{"compound": "Y2SSe2", "space_group": "Cmcm", "system": "point defect V_S⁰, supercell of 30 atoms", "method": "PBEsol", "remark": "doubtful: the moment doesn't fit the electron count, so bands are partly filled on this k-mesh", "net spin moment of the cell [μB]": 0.888, "largest spin moment on one atom [μB]": 0.056}